crystal, symmetry, case, method, remark, result
SrAuAs, I4_1md, "(110) surface plane, 12.4 Å film", HSE06, -, calculated bandgap 0.62 eV
SrFeCoSi2, I-4m2, "(100) surface plane, 5.9 Å film", PBEsol, -, DOS within ~0.2 eV of EF 0.769 states/eV per atom; spin polarisation near the Fermi level -31.86 %; largest local spin magnetic moment μ_spin 1.679 Bohr magnetons
LaIrSn3, I4mm, -, PBEsol, -, B0 89 GPa
Ba2Sn3O8, C2/m, "(110) surface, 11.4 Å film", LDA, -, calculated minimum direct energy gap 2.121 eV
TiMo2RuN4, P-3m1, -, r2SCAN, -, lattice constant a 2.864 angstrom; unit-cell edge length c 11.11 angstrom; ρ_calc 8.353 g/cm³; average nearest-neighbor distance 2.142 angstrom; closest atom–atom distance 2.116 angstrom
Rb2TeCl2Br4, I4/m, "(101) surface plane, 6.1 Å film", HSE06, -, calculated bandgap 3.25 eV
Ni4AuS8, F-43m, -, MS1, -, DOS within ~0.4 eV of EF 0.491 states/eV per atom
K3WS4, I-43m, "neutral sulfur antisite on the tungsten site, 32-atom cell", r2SCAN, -, DOS within ~0.4 eV of EF 0.407 states/eV per atom
SnSe, I4/m, "(110) surface plane, 12.1 Å film", PBEsol, -, E_surf 0.13 J/m²
LaYTa2O8, C2, -, r2SCAN, -, mean atomic volume 13.1 Å^3/atom
RhTeCl, C2/m, "isolated sheet, 3 layers", r²SCAN+rVV10, -, valence band maximum below the vacuum level 5.50 eV
ScBr3, R-3, "isolated sheet, 4 layers", r²SCAN+SOC, -, conduction band minimum below the vacuum level 4.17 eV
Ta3CN2, P-6m2, "oxygen replacing nitrogen (site 1 of 2), 1 in 16", r2SCAN, -, lattice constant a 2.970 angstrom; unit-cell edge length c 17.29 angstrom; average distance from the impurity site to the 6 nearest atoms 2.277 angstrom; ΔV/V (per-atom volumes) 0.084 %
Cd7Se6Te, R3m, "neutral Cd vacancy (site 7 of 7), 42-atom cell, from the pure elements", PET-OMat-S+D3(BJ) (machine-learned potential), -, formation enthalpy 3.02 eV
La3CuO6, P2/m, "(110) surface plane, 12.6 Å film", r2SCAN, -, calculated bandgap 0.99 eV
ScPdAg, Cmcm, -, LDA, doubtful: it includes the strain energy of another functional's geometry, ΔHf -0.61 eV per atom